Simulation summary

We ran r²SCAN+SOC on VTaNbIr in F-43m (on the lattice of TiTaNbIr) and found that its calculated band gap is 0.00 eV.

When Li$_2$B$_2$STe$_2$Se in C2 is calculated with DFT-HSE06, the calculated band gap is 2.31 eV.